Calculated properties

When a free-standing (010) slab of monoclinic (P21/c) ZrO$_2$ with 6 cation layers (double-sided H$_2$O adsorption, 4 per side per 27 Å² cell) is calculated with HSE06 on r2SCAN+rVV10 geometries (remark: not checked against measurements), the relative energy ΔE taking the bulk m-phase (P21/c) and isolated H$_2$O at 0 K as zero is -201.3 meV per cation.

When a vacuum-separated HfO$_2$ (001) slab containing 6 cation planes and constructed from the antipolar orthorhombic structure (space group Pbca) (indexed in a 10.0 × 5.2 × 5.0 Å basis, double-sided H$_2$O adsorption, 5 per side per 52 Å² cell) is calculated with r2SCAN on r2SCAN+rVV10 geometries (remark: not checked against measurements), the relative energy ΔE taking the bulk m-phase (P21/c) and isolated H$_2$O at 0 K as zero is -21.6 meV per cation and the bulk energy difference ΔE, parent phase minus monoclinic (P21/c) phase is 44.1 meV per cation.

When a free-standing (110) film of 8 cation layers cut from polar orthorhombic (Pca21) Hf0.5Zr0.5O2 (polar axis c, Hf and Zr in alternate planes, with 2 H2O taken up on each face per 37 Å² cell) is calculated with LDA on r2SCAN+rVV10 geometries (remark: not checked against measurements), the relative energy ΔE taking the bulk m-phase (P21/c) and isolated H$_2$O at 0 K as zero is 38.2 meV per cation and the bulk energy difference ΔE, parent phase minus monoclinic (P21/c) phase is 43.9 meV per cation.